Calculated properties

| Crystal | Space group | System | Functional | Calculated occupied-unoccupied gap [eV] |
|---|---|---|---|---|
| orthorhombic SnGe3Si3 | #44 | neutral V(Sn) defect (next to 2 Ge and 2 Si), 28-atom host supercell | PBE | 0.000 |